Calculated properties

Task: estimate the PBEsol on r2SCAN+rVV10 geometries result for Al-doped rutile TiO₂ with 2 Al replacing Ti and 1 O vacancy per 16 formula units (lowest-energy configuration found, (100) film coherently strained to RuO₂, space group P1, ideal rutile axes) (remark: not checked against measurements; the rutile cell can't hold a distortion that may lower it).
Answer: average BEC of O along a -2.79 e, average O Born charge Z* parallel to b -2.76 e and mean Z*cc(O) -3.11 e

Task: estimate the r2SCAN+rVV10//rev-vdW-DF2 result for the reaction Mo(CH2CHCH2)Cp(CO)2* → Mo(cyclo[CCHCHCHCH])(CH2CHCH2)(CO)2* + H* on Mo(110) precovered with 4.6 H per nm² (in-plane cell area 1.75 nm²) (remark: the same calculation in rev-vdW-DF2 missed its lab check on clean surfaces' barriers; the barrier may be far too high, as the path may not begin at the reactant's lowest pose).
Answer: ETS − E(gas-phase reactant) -4.60 eV and change in transition-state energy from the clean surface, with both energies relative to the gas 0.04 eV

Task: estimate the HSE06+rVV10 on r2SCAN+rVV10 geometries result for single Fe atom on freestanding 1H-WSe₂ monolayer with one Se vacancy in the top Se layer (remark: not checked against measurements; assumes that the spin changes freely).
Answer: penetration barrier from above, relative to the landing site 3.42 eV and Eb(bottom→top) through the sheet, referenced to the landing site 1.20 eV

Task: estimate the r2SCAN ΔSCF result for an O atom (neighbours Ga at 1.83 Å (which has 4 O), Zn at 1.92 Å (4 O), Zn at 1.93 Å (4 O)) in a-InGaZnO₄ model prepared by cooling at 3 K/ps (defect-free, melt-quenched sample 1) (remark: not checked against measurements; a learned potential made the glass).
Answer: ΔBE(O 1s) relative to the O mean in the defect-free film -0.18 eV

Q: What does scalar-relativistic r2SCAN give for an isolated neutral Sc–Se atom pair (lowest electronic state identified)?
A: The E(next) − E(lowest) for the electron configurations found at R = 0.45 Å is 0.03 eV, the E(next) − E(lowest) for the electron configurations found at R = 0.5 Å is 0.74 eV, the E(next) − E(lowest) for the electron configurations found at R = 0.6 Å is 0.75 eV, the E(next) − E(lowest) for the electron configurations found at R = 0.7 Å is 0.71 eV, the E(next) − E(lowest) for the electron configurations found at R = 0.9 Å is 0.49 eV and the E(next) − E(lowest) for the electron configurations found at R = 1 Å is 0.80 eV.

Task: estimate the DFT (r2SCAN) result for the (0001) intrinsic stacking fault with ...ABABCACA... stacking in hexagonal Zn [P6₃/mmc, No. 194] (remark: rough).
Answer: expansion normal to the fault plane 0.19 angstrom

Q: What does transition-state theory on rev-vdW-DF2//r2SCAN+rVV10 give for the reaction C4H9S* → C4H8 + SH* at a full inhibitor layer of butanethiol (bound by BuSH → C4H9S* + ½ H2; 6.1 per nm²) on clean Cu(111) (A = 1.48 nm² per cell) (remark: r2SCAN+rVV10 missed its lab check on layers' densities and losses; a higher saddle may lie on the way; its electronic state is in doubt; with estimated vibrations)?
A: The Arrhenius Ea of the forward reaction at 250 °C is 2.00 eV and the log10(kf/s⁻¹) at 250 °C is -6.3.

Q: What does r2SCAN+rVV10 give for the removal of one surface atom as IrF(g) on Ir(111) slab, initially bare, with F surface coverage of 7.9 atoms per square nanometre (surface area of 0.76 nm² per cell) (remark: not checked against measurements; an upper bound)?
A: The ΔE_rem (minimum over sites found, any ligands supplied by the surface) is 7.63 eV.

Q: What does HSE06-D3(BJ)//r2SCAN+rVV10 give for the reaction GeH4(g) → GeH3* + H* (dissociative adsorption) at the two atoms of one dimer (bare Si and bare Si) on clean Si(001)-(2×1) with one subsurface C atom just below the reaction site (A = 2.36 nm² per surface cell) (remark: r2SCAN+rVV10 missed its lab check on barriers; a barrierless path may exist)?
A: The energy barrier measured from the adsorbed state is 0.24 eV, the apparent activation energy (TS relative to the separated reactants) is -0.30 eV, the energy barrier of the reverse step is 2.39 eV and the energetic span of the reaction path (largest rise from any state to a later one) is 0.24 eV.

Q: What does PBE0-D3(BJ) on r2SCAN+rVV10 geometries give for the reaction Al-N + NH3 → Al-NH2 + H-N of one molecule with one Al-N bond in a-AlN (lowest among the bonds of this kind examined) (remark: the same calculation in r2SCAN+rVV10 missed its lab check on reaction energies; a learned potential made the glass; the search is unsure in glasses with a metal; the attacked bond doesn't fully break; includes a lasting rearrangement of the glass)?
A: The ΔrE relative to the infinitely separated molecule and glass, negative if exoergic is -1.07 eV.

Task: estimate the DFT (LDA) result for Pca2₁ Hf₀.₅Zr₀.₅O₂ with 3.12% Be on cation sites, compensated by vacancies on 1.56% of O sites ((111) film, -2% biaxial strain, one Zr₁₆Hf₁₅BeO₆₃ SQS) (remark: not checked against measurements).
Answer: unit-cell dimension a 5.157 angstrom, cell parameter b 4.959 angstrom and c 4.990 angstrom

Task: estimate the a collision-limit estimate on CCSD(T)//PBE0-D3(BJ) result for the gas-phase reaction [GaCl2(NMe2)]2 → 2 GaCl2(NMe2) (remark: not checked against measurements).
Answer: maximum possible log10 k∞ at 200 °C, k∞ in s⁻¹ -6.5, maximum possible log10 k∞ at 300 °C, k∞ in s⁻¹ -1.8 and maximum possible log10 k∞ at 400 °C, k∞ in s⁻¹ 1.5